bare Si(100)-p(2×2) surface with asymmetric dimers, one impact of a neutral 50 eV Ar atom, incident at 55° from the normal, on a line that passes 1.52 Å from Si 0.7 Å below the top and 1.34 Å from Si 1.4 Å below the top, slab at 0 K by r2SCAN molecular dynamics (remark: one trajectory, not a mean) -> final E<sub>k</sub>(remaining atoms) at t = 363 fs 6.01 eV, ΔE<sub>pot</sub>(t<sub>end</sub> = 363 fs) 14.43 eV, energy dissipated by the damping representing the surrounding solid by the end of the 363 fs run 9.28 eV